Computed values

| Crystal | Space group | Functional | Incompressibility [GPa] |
|---|---|---|---|
| orthorhombic La6BO6N3 | No. 63 | DFT (r2SCAN) | 136 |
| orthorhombic Tb3MgCd2 | No. 65 | DFT (r2SCAN) | 54 |